DFT results

r2SCAN+rVV10 gives the polar Pca2₁ phase of Hf0.5Zr0.5O2 with 6.25 cat.% Sc and compensating vacancies on 1.56% of O sites (Hf15Zr15Sc2O63 SQS supercell, one configuration, matched to the polar phase's (001) plane at -2% biaxial strain, own lowest-energy orientation) a mean Bader charge of Sc of 2.11 e, a mean Bader charge of Hf of 2.73 e, a mean Bader charge of Zr of 2.69 e and a mean Bader charge of O of -1.35 e.